Task: estimate the HSE06 + SOC result for n-type carriers in BaAl4S7 (Pmn2_1, orthorhombic).
Answer: Seebeck coefficient at 600 K (doping 1e+18 per cm³) -550 μV/K, Seebeck coefficient at 600 K (doping 1e+19 per cm³) -354 μV/K, Seebeck coefficient at 600 K (doping 1e+20 per cm³) -183 μV/K and Seebeck coefficient at 600 K (doping 1e+21 per cm³) -81 μV/K

Q: What does r2SCAN and r2SCAN+rVV10 give for InPSe2S2 (C2, monoclinic)?
A: The refractive indices for light polarised (at θ = 57° from z and φ = 0° from x) is 2.400, the refractive indices for light polarised (at θ = 33° from z and φ = 180° from x) is 2.443 and the refractive indices for light polarised (along b) is 2.473.